With PBE0, we obtain for cubic ordered Zn0.75Cd0.25O (P-43m) (remark: doubtful: it includes the strain energy of another functional's geometry) a mixing enthalpy with respect to F-43m CdO and F-43m ZnO of 24.86 meV atom⁻¹.